Calculated properties

According to r²SCAN+rVV10, Fm-3m Au(100) on Fm-3m KBr(100) (remark: this method failed a lab check: work of separation) has a work of separation of 0.450 J/m². At the r²SCAN+rVV10 level, Im-3m Na(100) on Pnma MoO3(100) (remark: this method failed a lab check: work of separation) shows a work of separation of 2.50 J/m². According to r²SCAN+rVV10, Pmn21 Te2SO7(010) on Fm-3m SrSe(100) has a work of separation of 0.230 J/m², a shortest distance across of 2.59 Å and an interface dipole of 0.0110 eV. At the r²SCAN+rVV10 level, the cubic cesium auride (110)/cubic barium stannate (110) interface, lattice match 4 shows a work of separation of 0.996 J/m², a shortest distance across of 2.67 Å and an interface dipole of -2.46 eV.